Within r²SCAN, Zr6MnAu2 (P-62m) is found to have a ρ × λ (worst axis) of 28.1 ×10⁻¹⁶ Ω m² and a transport spin polarisation of -7 %.
Within r²SCAN, SmPdCd (P-62m) is found to have a ρ × λ (worst axis) of 25.1 ×10⁻¹⁶ Ω m².
Within r²SCAN, Y$_2$Fe$_2$B$_2$C (C2/m) is found to have a ρ × λ (worst axis) of 94.0 ×10⁻¹⁶ Ω m².
Within r²SCAN, YFe$_2$Si$_3$ (Cmcm) is found to have a ρ × λ (worst axis) of 26.7 ×10⁻¹⁶ Ω m².
Pd$_{12}$Cu$_6$In (R-3) was studied in r²SCAN, where its ρ × λ (worst axis) equals 22.9 ×10⁻¹⁶ Ω m².
YV$_6$Sn$_4$Ge$_2$ (P6/mmm) was studied in r²SCAN, where its ρ × λ (worst axis) equals 41.8 ×10⁻¹⁶ Ω m² and its transport spin polarisation equals -20 %.
Within r²SCAN, V5WSi2 (P-4m2) is found to have a ρ × λ (worst axis) of 14.3 ×10⁻¹⁶ Ω m².
Sr$_3$P (R-3m) was studied in r²SCAN+rVV10, where its ρ × λ (worst axis) equals 123 ×10⁻¹⁶ Ω m² and its transport spin polarisation equals -25 %.
Within r²SCAN, Y4CoAg3 (P4/mmm) is found to have a ρ × λ (worst axis) of 16.3 ×10⁻¹⁶ Ω m² and a transport spin polarisation of 25 %.
Y$_4$GeSeS$_2$ (P2/m) was studied in r²SCAN, where its ρ × λ (worst axis) equals 22.7 ×10⁻¹⁶ Ω m².
Within r²SCAN, MgTi$_3$N (Cmcm) is found to have a ρ × λ (worst axis) of 33.1 ×10⁻¹⁶ Ω m².
Pt12AgSb3 (P4/mmm) was studied in r²SCAN, where its ρ × λ (worst axis) equals 33.5 ×10⁻¹⁶ Ω m².